PBEsol predicts that Sc3InY2N6 [P3m1] has a frequency of the lowest Γ-point optical mode (negative values denote imaginary frequencies) of 80.68 1/cm. PBEsol predicts that rhombohedral BaRhZn$_2$ [R3m, No. 160] (remark: without LO-TO splitting) has a highest Γ-point phonon frequency of 224 1/cm.